Computed values

Task: estimate the RPBE-D3//r2SCAN+rVV10 result for H2O on beta-Si3N4 (0001) having 6.0 OH/nm² plus 6.0 NH/nm² (not dissociated, surface concentration 0.67E14 cm-2) (remark: not checked against measurements; the surface is metastable, as it has a lower form).
Answer: adsorption energy (negative if bound) -0.48 eV

Q: What does ωB97M-V//r2SCAN+rVV10 give for the COS/α-Al2O3(0001) adsorption system, fluorinated surface with 15.3 bridging fluorine atoms/nm² (not dissociated, surface concentration 0.73E14 cm-2) (remark: not checked against measurements)?
A: The adsorption energy (negative if bound) is -0.21 eV.

Q: What does RPBE-D3//r2SCAN+rVV10 give for an adsorbed N atom on Si(100)-2×1 with each dimer capped by one NH2 and one H and all NH2 groups along one side of the row (at an adsorbate coverage of 0.85 per square nanometre) (remark: not checked against measurements; the gap nearly closes, so it's sensitive to the cell and method; a bond of the surface opens)?
A: The adsorption energy (negative if bound) is -5.00 eV and the adsorption energy using one-half the total energy of free N2 as the zero is 0.06 eV.

Q: What does HSE06-D3//r2SCAN+rVV10 give for OsO4 on α-cristobalite SiO2(101) with 4.9 single silanols per nm² (not dissociated, surface concentration 0.61E14 cm-2) (remark: the same calculation in r2SCAN+rVV10 missed its lab check)?
A: The adsorption energy (negative if bound) is -0.48 eV.

Q: What does HSE06-D3//r2SCAN+rVV10 give for SiCl2 on amorphous HfO2 with 6.7 OH/nm² (not dissociated, surface concentration 0.84E14 cm-2) (remark: not checked against measurements; one small patch, and a learned potential made the glass; a bond of the surface opens)?
A: The adsorption energy (negative if bound) is -2.21 eV.

Task: estimate the r2SCAN+rVV10//rev-vdW-DF2 result for HBr adsorbed on Mo(110) precovered with 6.2 Br per nm² (1.12 nm² cell) (remark: the same calculation in rev-vdW-DF2 missed its lab check on clean surfaces).
Answer: adsorption energy E_ads (negative = bound) -0.51 eV and change in adsorbate binding energy from the clean surface (positive = weakened, negative = strengthened) 0.08 eV

Q: What does vdW-DF2 give for AlCl3 adsorbed on the clean TiN(100) surface (not dissociated, surface concentration 0.86E14 cm-2) (remark: the same calculation in r2SCAN+rVV10 missed its lab check; counts from the monomer, though the vapour can be largely dimers)?
A: The adsorption energy (negative if bound) is -2.26 eV.

Task: estimate the r2SCAN+rVV10//rev-vdW-DF2 result for atomic Cl adsorbed on Al-terminated θ-CuAl2(001) precovered with 15.7 Al per nm² (A = 1.46 nm²) (remark: the same calculation in rev-vdW-DF2 missed its lab check on clean surfaces; the surface itself rearranges).
Answer: adsorption energy E_ads (negative = bound) -3.95 eV and change in adsorbate binding energy from the clean surface (positive = weakened, negative = strengthened) -0.04 eV

Task: estimate the r2SCAN+rVV10 result for SnCl4 adsorbed on Ir(111), with a quarter layer of O in fcc hollows (2×2) (coverage 0.98 per nm², intact) (remark: not checked against measurements; at best metastable, as a reacted form is lower in r2SCAN+rVV10).
Answer: adsorption energy (negative if bound) -2.58 eV

Task: estimate the ωB97M-V//r2SCAN+rVV10 result for SiH2Cl2 adsorbed on hydroxylated anatase TiO2(001), with 4.7 terminal OH per nm² (coverage 0.78 per nm², intact) (remark: not checked against measurements; partly dissociated, with a bond stretched by over 18%; the real surface's reconstruction is left out).
Answer: adsorption energy (negative if bound) -0.82 eV

Q: What does RPBE//rev-vdW-DF2 give for the PF3/CoSi(100) adsorption system (Co/Si-terminated, precovered with 15.4 Si atoms nm⁻²) (A = 1.56 nm²) (remark: the same calculation in rev-vdW-DF2 missed its lab check on clean surfaces; the layer is metastable)?
A: The adsorption energy E_ads (negative = bound) is 0.10 eV.

Q: What does r2SCAN+rVV10 give for HF on Cl-terminated Si0.5Ge0.5(100)-(2×1), with one Cl per dimer atom (not dissociated, surface concentration 0.82E14 cm-2) (remark: not checked against measurements; one random arrangement of the alloy)?
A: The adsorption energy (negative if bound) is -0.41 eV.

Task: estimate the optB88-vdW//rev-vdW-DF2 result for NH3 adsorbed on Rh(111) precovered with 1.9 (EtCp) per nm² (1.57 nm² cell) (remark: the same calculation in rev-vdW-DF2 missed its lab check on clean surfaces).
Answer: adsorption energy E_ads (negative = bound) -0.72 eV

Q: What does vdW-DF2 give for adsorbed O atom on the bare (110) surface of tungsten (at an adsorbate coverage of 0.88 per square nanometre) (remark: the same calculation in r2SCAN+rVV10 missed its lab check)?
A: The adsorption energy (negative if bound) is -6.87 eV and the adsorption energy using one-half the total energy of free O2 as the zero is -4.17 eV.

Task: estimate the ωB97M-V//r2SCAN+rVV10 result for F2 adsorption on Ge(100)-2×1 with a single Cl on each atom of every dimer (not dissociated, surface concentration 0.78E14 cm-2) (remark: not checked against measurements; at best metastable, as a reacted form is lower in r2SCAN+rVV10).
Answer: adsorption energy (negative if bound) -0.05 eV

Q: What does optB88-vdW//rev-vdW-DF2 give for Al(N(CH3)2)I2/Al3Ti(110) (Al-terminated) (remark: the same calculation in rev-vdW-DF2 missed its lab check)?
A: The adsorption energy E_ads (negative = bound) is -2.70 eV and the E_form (ref. Al(s), CH4(g), NH3(g), HI(g), H2(g)) is -3.29 eV.